Calculated properties

Formula  Symmetry  Case  Functional  Remark  Result
BaCu2Al  P63/mmc  (10-10) surface, 3.7 Å film  r²SCAN  -  mean nearest-neighbour distance 2.583 angstrom; z_max − z_min of the slab's atomic positions 2.324 angstrom; shortest interatomic contact 2.370 angstrom
GaRu₃Ti₂  P3̄m1, no. 164  (101̄0) surface plane, 11.1 Å thick  PBEsol  -  D(E) averaged from about 0.2 eV below to about 0.2 eV above E_F 0.479 states/eV per atom
CuAuSrSi₂  I4̄m2, no. 119  (100) surface plane, 4.2 Å thick  WC  doubtful: it includes the strain energy of another functional's geometry  surface energy σ 1.24 J/m2
Co₂BaGe₂  I4/mmm, no. 139  zinc substitutional on cobalt (Zn_Co), doped with 25% zinc  PBEsol  -  D(E) averaged from about 0.4 eV below to about 0.4 eV above E_F 0.715 states/eV per atom; electron spin polarization in an energy window around E_F -0.69 %; net μ_spin per cell 1.125 Bohr magnetons; largest atomic spin magnetic moment 0.481 Bohr magnetons
NbHfO₄  P4̄2₁m, no. 113  neutral niobium-site vacancy (V_Nb), 24-atom supercell, referenced to the pure elements  r²SCAN  doubtful: a missing or small moment may come from starting with too little spin, or none  formation enthalpy 4.40 eV
ordered Cd₀.₅Zn₀.₅S₀.₇₅Se₀.₂₅  R3m, no. 160  antimony substitutional on cadmium (Sb_Cd) (site 1 of 2), 1-in-8 replacement  r²SCAN  -  net μ_spin per cell 0.926 Bohr magnetons; largest atomic spin magnetic moment 0.285 Bohr magnetons
NbZrO₄F  P222₁, no. 17  nitrogen substitutional on oxygen (N_O) (next to 1 Nb), 1-in-16 replacement  r²SCAN  -  computed widest DOS gap near the Fermi level E_F 1.498 eV; computed E_gap (HOMO-LUMO) 1.195 eV
PtSnS₂Se₂  Cm, no. 8  2D sheet, 2 layers thick  HSE06+D3  -  mean nearest-neighbour distance 2.456 angstrom; thickness d from the bottommost to the topmost atom 8.816 angstrom; average interlayer distance d 5.932 angstrom
Zr3Ni  Cmcm  Zn substituting for Ni, 1 in 6  LDA  -  D(E) averaged from about 0.4 eV below to about 0.4 eV above E_F 1.139 states/eV per atom
InIr₄Sc₅  P4/mmm, no. 123  (110) surface plane, 6.6 Å thick  optB88-vdW  -  WF 3.53 eV
Mn₃Cr₂V  P4/mmm, no. 123  (101) surface plane, 8.0 Å thick  r²SCAN  -  D(E) averaged from about 0.2 eV below to about 0.2 eV above E_F 0.949 states/eV per atom
CuAu₄  I4/mmm, no. 139  -  r²SCAN  -  D(E) averaged from about 0.2 eV below to about 0.2 eV above E_F 0.263 states/eV per atom